When monoclinic Ca1 Ge2 O10 Sr1 Ti2 (P21) is calculated with hybrid DFT (HSE06), the calculated energy band gap is 4.5 eV.

We ran r2SCAN+rVV10 on monoclinic In1 Si1 Te3 (C2/m) and found that its in-plane electron mass is 0.48 m_e, its conduction-band density-of-states effective mass is 1.0 m_e, its Nc at 300 K is 2.5e+19 per cm³, its E_CB2 − E_CB1 is 0.17 eV, its hole effective mass mh* is 0.58 m_e and its hole mass mh along the layers is 0.43 m_e.